First-principles data

Pt_Ru in Ru(0001) (site depth 4.2 Å) by r2SCAN+rVV10 on rescaled rev-vdW-DF2 geometries (remark: the same calculation in rev-vdW-DF2 missed its lab check on pure metals) => substitution energy (Pt taken from solid Pt, Ru returned to solid Ru) -0.08 eV
Zn substituting for one Rh atom in the first layer of the Rh(110) surface by RPBE on rescaled rev-vdW-DF2 geometries (remark: the same calculation in rev-vdW-DF2 missed its lab check on pure metals) => substitution energy (Zn taken from solid Zn, Rh returned to solid Rh) -1.23 eV, segregation energy (from the like site 5.2 Å deep, negative if this site is favored) -0.72 eV
B substituting for one Mo atom in the first layer of the Mo(100) surface by RPBE on rescaled rev-vdW-DF2 geometries (remark: the same calculation in rev-vdW-DF2 missed its lab check on pure metals; run without spin, though it may be magnetic) => substitution energy (B taken from gaseous BH3 minus 3/2 H2, Mo returned to solid Mo) -1.32 eV, segregation energy (from the like site 4.6 Å deep, negative if this site is favored) -2.79 eV
B_Si defect 1.6 Å beneath the Ni/Si-terminated (010) surface of NiSi, cell edges b₀ < a₀ < c₀ by RPBE on rescaled rev-vdW-DF2 geometries (remark: the same calculation in rev-vdW-DF2 missed its lab check on pure metals) => substitution energy (B taken from gaseous BH3 minus 3/2 H2, Si returned to solid Si) 0.20 eV, segregation energy (from the like site 5.0 Å deep, negative if this site is favored) -0.18 eV
Ir in place of one Si atom in the top plane of the Si-terminated C54-TiSi2(111) surface, axes a < b < c by r2SCAN+rVV10 on rescaled rev-vdW-DF2 geometries (remark: the same calculation in rev-vdW-DF2 missed its lab check on pure metals; the clean surface is partly reconstructed) => substitution energy (Ir taken from solid Ir, Si returned to solid Si) 0.73 eV, segregation energy (from the like site 4.4 Å deep, negative if this site is favored) 0.23 eV
Ag in place of one Ir atom 2.2 Å below the Ir(111) surface by RPBE on rescaled rev-vdW-DF2 geometries (remark: the same calculation in rev-vdW-DF2 missed its lab check on pure metals) => substitution energy (Ag taken from solid Ag, Ir returned to solid Ir) 1.52 eV, segregation energy (from the like site 4.4 Å deep, negative if this site is favored) -0.10 eV
Mo in place of one Si atom in the top plane of the Si-terminated hexagonal MoSi2(10-11) surface by r2SCAN+rVV10 on rescaled rev-vdW-DF2 geometries (remark: the same calculation in rev-vdW-DF2 missed its lab check on pure metals) => substitution energy (Mo taken from solid Mo, Si returned to solid Si) 1.78 eV, segregation energy (from the like site 4.5 Å deep, negative if this site is favored) -0.66 eV
Hf substituting for one Cu atom in the first layer of the Cu(111) surface by BEEF-vdW on rescaled rev-vdW-DF2 geometries (remark: the same calculation in rev-vdW-DF2 missed its lab check on pure metals) => substitution energy (Hf taken from solid Hf, Cu returned to solid Cu) 0.51 eV, segregation energy (from the like site 4.1 Å deep, negative if this site is favored) 0.20 eV
Cu in place of one Si atom in the top plane of the Co/Si-terminated CoSi2(110) surface by r2SCAN+rVV10 on rescaled rev-vdW-DF2 geometries (remark: the same calculation in rev-vdW-DF2 missed its lab check on pure metals) => substitution energy (Cu taken from solid Cu, Si returned to solid Si) 1.07 eV, segregation energy (from the like site 3.8 Å deep, negative if this site is favored) -0.57 eV